First-principles data

Compound; Symmetry; System; Method; Remark; Result
MnAgIn2Te4; No. 121; point defect Fe_Mn, 1 in 4; DFT-r2SCAN; -; "density of states within about 0.4 eV of the Fermi level 0.315 states/eV per atom; spin polarisation near the Fermi level -42.37 %; net spin moment of the cell 16.26 μB; largest spin moment on one atom 4.421 μB"
Cu2VSe2S2; No. 35; -; r2SCAN+D3(BJ); -; "density 4.412 g/cm³; mean distance to the nearest neighbour 2.227 Å; lattice constant a 7.538 Å; lattice constant b 7.815 Å; lattice constant c 5.113 Å; mean distance from S to its 3 nearest neighbours 2.221 Å"
Pt9AlSn2; No. 123; point defect V_Pt^× (site 3 of 4), 24-atom cell, from the pure elements; DFT (LDA); doubtful: it includes the strain energy of another functional's geometry; formation energy 1.38 eV
Co3Pt2Al; -; thin (110)-oriented layer, about 8 Å thick ({110} on the underlying tetragonal axes), with Mn for the outermost Al; DFT-PBEsol; doubtful; density of states within about 0.2 eV of the Fermi level 1.306 states/eV per atom